## PbCdTe2 [P3m1, no. 156]
PET-OMAD-S (machine-learned potential) results
formation energy per atom: -0.22 eV atom⁻¹

## LuYO3 [P3m1, no. 156]
r²SCAN results
formation energy per atom: -3.94 eV atom⁻¹

## PtCoNi6 [P4/mmm, no. 123]
PW91 results
remark: doubtful: it includes the strain energy of another functional's geometry
formation energy per atom: -0.01 eV atom⁻¹

## InAlAsSb [R3m]
r²SCAN results
remark: doubtful: it includes the strain energy of another functional's geometry
formation energy per atom: -0.29 eV atom⁻¹

## PdNiSn2 [P-3m1, no. 164]
GGA-PBEsol results
formation energy per atom: -0.34 eV atom⁻¹

## Bi2Co2Al2O9 [Pbam, no. 55]
PBE+U results
formation energy per atom: -2.12 eV atom⁻¹

## C14 Laves phase BaMg2
GGA-PBEsol results
formation energy per atom: -0.10 eV atom⁻¹
measured: formation enthalpy = -6.4 kJ/mol, or -0.022 eV/atom (Laves phase)

## AlNbO4 [P-421m, no. 113]
SevenNet-0 (machine-learned potential) results
formation energy per atom: -2.65 eV atom⁻¹